{"formula": "ordered ZrPtSn₀.₂₅Ge₀.₂₅Si₀.₅", "sg": "Pm", "case": "+2.4% uniaxial strain along [001]", "xc": "HSE06", "length of lattice vector a [Å]": 7.559, "cell length b [Å]": 4.328, "lattice parameter c [Å]": 7.747, "density [g/cm³]": 9.728, "avg. NN distance rNN [Å]": 2.644, "shortest Ge–X distance (X in the first shell) [Å]": 2.645}
{"formula": "MnO2", "sg": "Pnnm", "case": "+1% biaxial strain in the (001) plane", "xc": "PBEsol", "length of lattice vector a [Å]": 4.381, "cell length b [Å]": 4.455, "lattice parameter c [Å]": 2.812, "density [g/cm³]": 5.261, "avg. NN distance rNN [Å]": 1.869, "shortest Mn–X distance (X in the first shell) [Å]": 1.869, "experimental value": "unstrained MnO2 (pyrolusite, P42/mnm): density = 5.08 g/cm³"}
{"formula": "BaMg₂LaFe intermetallic", "sg": "P4/mmm", "case": "-2% biaxial strain in the (001) plane", "xc": "r²SCAN", "length of lattice vector a [Å]": 5.285, "lattice parameter c [Å]": 4.919, "density [g/cm³]": 4.601, "avg. NN distance rNN [Å]": 2.763, "shortest Fe–X distance (X in the first shell) [Å]": 2.460, "distance from Fe to its farthest first-shell neighbor [Å]": 2.642}
{"formula": "Hf₂FeIr₃ intermetallic", "sg": "Cmmm", "case": "+0.75% uniaxial strain along [001]", "xc": "PBEsol", "length of lattice vector a [Å]": 4.007, "cell length b [Å]": 12.26, "lattice parameter c [Å]": 3.754, "density [g/cm³]": 17.81, "avg. NN distance rNN [Å]": 2.700, "shortest Ir–X distance (X in the first shell) [Å]": 2.664}
{"formula": "Sr₂HfSnSe₆ (strontium hafnium tin selenide)", "sg": "P4mm", "xc": "r²SCAN", "length of lattice vector a [Å]": 5.207, "lattice parameter c [Å]": 10.81, "density [g/cm³]": 5.362, "avg. NN distance rNN [Å]": 2.729}
{"formula": "CaO₂ (calcium dioxide)", "sg": "I4/mmm", "case": "at 4 GPa", "xc": "HSE06", "length of lattice vector a [Å]": 3.257, "lattice parameter c [Å]": 6.578, "density [g/cm³]": 3.429, "avg. NN distance rNN [Å]": 1.789, "shortest Ca–X distance (X in the first shell) [Å]": 2.418, "distance from Ca to its farthest first-shell neighbor [Å]": 2.552, "experimental value": "CaO2 (C11, I4/mmm) at ambient pressure: a = 3.55, c = 5.92 Å; CaO2 (I4/mmm) at ambient pressure: density = 3.23 g/cm³"}
{"formula": "ordered W₀.₇₅Mo₀.₂₅S₂", "sg": "Imm2", "case": "-2% biaxial strain in the (010) plane", "xc": "r2SCAN+D3(BJ)", "length of lattice vector a [Å]": 3.106, "cell length b [Å]": 24.94, "lattice parameter c [Å]": 5.380, "density [g/cm³]": 7.205, "avg. NN distance rNN [Å]": 2.390, "shortest W–X distance (X in the first shell) [Å]": 2.385}
{"formula": "CoAu₅ intermetallic", "sg": "P4/mmm", "case": "+1.5% biaxial strain in the (001) plane", "xc": "PBEsol", "length of lattice vector a [Å]": 2.881, "lattice parameter c [Å]": 11.60, "density [g/cm³]": 18.00, "avg. NN distance rNN [Å]": 2.763, "shortest Au–X distance (X in the first shell) [Å]": 2.645, "distance from Au to its farthest first-shell neighbor [Å]": 2.899}
{"formula": "CoIn₂TiO₆ (cobalt indium titanium oxide)", "sg": "R3", "case": "+0.75% biaxial strain in the (0001) plane", "xc": "PBEsol", "length of lattice vector a [Å]": 5.325, "lattice parameter c [Å]": 13.90, "density [g/cm³]": 6.310, "avg. NN distance rNN [Å]": 1.991, "shortest Ti–X distance (X in the first shell) [Å]": 1.907, "distance from Ti to its farthest first-shell neighbor [Å]": 2.087}
{"formula": "In₃GaAl₃P₇ (indium gallium aluminum phosphide)", "sg": "R3m", "case": "-2% biaxial strain in the (0001) plane", "xc": "HSE06", "length of lattice vector a [Å]": 3.914, "lattice parameter c [Å]": 69.41, "density [g/cm³]": 3.851, "avg. NN distance rNN [Å]": 2.396, "shortest P–X distance (X in the first shell) [Å]": 2.351, "distance from P to its farthest first-shell neighbor [Å]": 2.547}
{"formula": "ZrVW intermetallic", "sg": "Imma", "case": "+1.2% uniaxial strain along [001]", "xc": "r²SCAN", "length of lattice vector a [Å]": 5.260, "cell length b [Å]": 5.299, "lattice parameter c [Å]": 7.548, "density [g/cm³]": 10.29, "avg. NN distance rNN [Å]": 2.790, "shortest V–X distance (X in the first shell) [Å]": 2.649}
{"formula": "ReWTe₄ (rhenium tungsten telluride)", "sg": "P-3m1", "xc": "rev-vdW-DF2", "length of lattice vector a [Å]": 3.584, "lattice parameter c [Å]": 27.58, "density [g/cm³]": 9.528, "avg. NN distance rNN [Å]": 2.721}
{"formula": "ThBi intermetallic", "sg": "R-3m", "case": "-1% uniaxial strain along [0001]", "xc": "PBEsol", "length of lattice vector a [Å]": 3.645, "lattice parameter c [Å]": 15.60, "density [g/cm³]": 12.25, "avg. NN distance rNN [Å]": 3.344, "shortest Bi–X distance (X in the first shell) [Å]": 3.344, "distance from Bi to its farthest first-shell neighbor [Å]": 3.645}
{"formula": "EuC₂ (europium dicarbide)", "sg": "C2/c", "xc": "PBEsol", "length of lattice vector a [Å]": 6.587, "cell length b [Å]": 4.187, "lattice parameter c [Å]": 7.038, "density [g/cm³]": 6.235, "avg. NN distance rNN [Å]": 1.697, "∠(a, c) of the conventional cell [degrees]": 105.0}
{"formula": "HfMo₃Se₂Te₆", "sg": "P3m1", "case": "-1.2% uniaxial strain along [0001]", "xc": "r2SCAN+rVV10", "length of lattice vector a [Å]": 3.574, "lattice parameter c [Å]": 27.47, "density [g/cm³]": 7.597, "avg. NN distance rNN [Å]": 2.698, "shortest Te–X distance (X in the first shell) [Å]": 2.725, "distance from Te to its farthest first-shell neighbor [Å]": 2.865}
{"formula": "CoPtAl2", "sg": "P21", "xc": "PBEsol", "length of lattice vector a [Å]": 4.715, "cell length b [Å]": 4.748, "lattice parameter c [Å]": 4.725, "density [g/cm³]": 9.671, "avg. NN distance rNN [Å]": 2.430, "∠(a, c) of the conventional cell [degrees]": 90.52}